InTiSc$_{2}$N (P4/mmm, no. 123) by r²SCAN -> total magnetic moment per atom 0.00 μB/atom